crystal & space group & case & method & nickel–oxygen distance for the 6 closest oxygen neighbors [angstrom] & force constant k of the Ni–O stretch (6 nearest O atoms) [eV/Å²] \\
\hline
bixbyite In2O3 & Ia-3 & Ni on In's site, S6-symmetric In site, charge -1, 2 unpaired electrons & PBEsol & 2.11 & 0.9 \\